{"formula": "AlRh2Ti", "sg": "Fm-3m, No. 225", "case": "keeping the TiCo2Al lattice", "xc": "DFT (PBEsol)", "DOS within ~0.2 eV of E_F [states/eV per atom]": 0.686, "average v_F [10⁵ m/s]": 3.191, "isotropic shear modulus μ (Hill approximation) [GPa]": 62.40, "E_VRH [GPa]": 177.8, "elastic constant C11 [GPa]": 403.8, "elastic constant C12 [GPa]": 385.7}
{"formula": "MnPd", "sg": "P4/mmm, No. 123", "case": "at 3 GPa", "xc": "hybrid DFT (HSE06)", "remark": "not the ground state", "DOS within ~0.2 eV of E_F [states/eV per atom]": 0.324, "spin polarization near the Fermi level [%]": -16.78, "highest spin magnetic moment among all atomic sites [Bohr magnetons]": 4.453, "experimental value": "MnPd (CuAuI type, P4/mmm) at ambient pressure: ordered moment = 4.4 μB (for Mn, 298 K, neutron diffraction)"}
{"formula": "In3Ag2Co2Sb3", "sg": "P3m1", "case": "-1.2% uniaxial strain along [1-100]", "xc": "rVV10", "DOS within ~0.2 eV of E_F [states/eV per atom]": 0.547}
{"formula": "MnRh2In", "sg": "P4/mmm", "case": "-1% biaxial strain in the (001) plane", "xc": "WC", "DOS within ~0.2 eV of E_F [states/eV per atom]": 0.667, "average v_F [10⁵ m/s]": 2.488, "spin polarization near the Fermi level [%]": 70.03, "highest spin magnetic moment among all atomic sites [Bohr magnetons]": 3.622}